Computed values

compound	space group	case	theory	remark	result	lab value
FePb2C6As6	No. 162	-	PBEsol+DMFT	-	largest local d moment surviving at long times in the paramagnet 0.352 Bohr magnetons; maximum equal-time d-shell moment 1.609 Bohr magnetons; quasiparticle mass renormalization 1.116	-
AuPd2CuSn2	No. 156	uniaxial [1-100] strain of +1%, laterally clamped	DFT-r2SCAN	-	avg. NN distance rNN 2.728 angstrom; d_max from Cu to its first coordination shell 3.444 angstrom	-
Ca2ZnS3	No. 164	-	DFT-HSE06	-	calculated direct band gap 3.993 eV; harmonic average of the effective mass of holes over crystal directions 0.533 mₑ	-
Mg6SnAl	No. 123	-	LDA (VWN)	-	electronic DOS in a window of about ±0.2 eV centered on the Fermi energy 0.422 states/eV per atom	-
MgSc2Fe	P4/mmm	+2% biaxial strain in the (001) plane, other dimensions held	SevenNet-0 (machine-learned potential)	-	softest optical mode frequency at q = 0 (negative if unstable) 27.22 cm-1	-
FeMn2Pt3	No. 156	-	DFT-HSE06	not the ground state	electronic DOS in a window of about ±0.2 eV centered on the Fermi energy 0.430 states/eV per atom; spin polarisation near the Fermi level -38.02 %; maximum atom-resolved spin moment 4.309 Bohr magnetons	-
Pb2HgSe2Cl2	No. 12	-	DFT-r2SCAN	-	calculated E_gap 1.91 eV	-
Sn4S3Te	No. 65	-	DFT-r2SCAN	-	enthalpy of formation -0.33 eV per atom	-
sodium bismuth titanate	No. 12	-	HISS	-	volume per atom 15.2 Å³/atom	-
LaPdGa2Si	I4mm	-	BLYP	doubtful: it includes the strain energy of another functional's geometry	enthalpy of formation -0.59 eV per atom	-
MnFe3C4	No. 25	constrained to the MnFe3B4 lattice	DFT-HSE06	doubtful: a control may not isolate what it is meant to, or may not be quite as described	magnetic moment per atom 0.93 μB/atom	-
InAlSb2	No. 160	-	GW (G₀W₀@PBE)	-	calculated direct band gap 0.989 eV	-
Tl2MnSiTe4	No. 121	-	r2SCAN+rVV10	-	calculated E_gap 0.82 eV	-
Al5GaN5As	No. 1	-	DFT-PBEsol	without LO-TO splitting	highest phonon wavenumber at q = 0 (without LO–TO splitting) 680 cm-1	-
Zn4HgSeTe4	P1	+0.8% biaxial strain in the (001) plane	DFT-r2SCAN	-	harmonic average of the effective mass of holes over crystal directions 0.195 mₑ; strain energy per atom 0.826 meV atom⁻¹; average in-plane stress (tensile positive) 0.618 GPa	-
ScHfTaO6	No. 163	-	DFT-HSE06	-	calculated direct band gap 5.396 eV; harmonic average of the effective mass of holes over crystal directions 1.095 mₑ	-
C23H12F3NO6S4	No. 2	-	DFT (LDA)	-	harmonic average of the effective mass of holes over crystal directions 5.084 mₑ	-
BiP	R3m	at 0.5 GPa	DFT-PBEsol	-	volume per atom 24.6 Å³/atom	-
Pd4Ag2ZnCd	No. 123	-	DFT (LDA)	-	softest optical mode frequency at q = 0 (negative if unstable) 87.06 cm-1	-
cubic perovskite BaNiO3	Pm-3m	on the lattice of SrNiO3	r2SCAN+rVV10	-	electronic DOS in a window of about ±0.2 eV centered on the Fermi energy 0.812 states/eV per atom; maximum atom-resolved spin moment 0.904 Bohr magnetons	-
Ge2SnS2Te	No. 139	-	PET-MAD-S 1.6 (machine-learned potential)	without LO-TO splitting	highest phonon wavenumber at q = 0 (without LO–TO splitting) 208 cm-1	-
chromium monotelluride	No. 119	-	r2SCAN-L	not the ground state	electronic DOS in a window of about ±0.4 eV centered on the Fermi energy 0.420 states/eV per atom; maximum atom-resolved spin moment 3.708 Bohr magnetons	CrTe (NiAs type, P63/mmc): ordered moment 2.45 μB (for Cr)
ZnRhTe	No. 216	biaxial ε∥ = -1.2%, (110) plane	DFT-r2SCAN	-	electronic DOS in a window of about ±0.2 eV centered on the Fermi energy 0.442 states/eV per atom; average electron speed at the Fermi level 6.519 10⁵ m/s; strain energy per atom 2.135 meV atom⁻¹; average in-plane stress (tensile positive) -1.483 GPa	-
Cu3GeTe4	No. 121	-	DFT-r2SCAN	-	calculated E_gap 0.00 eV	-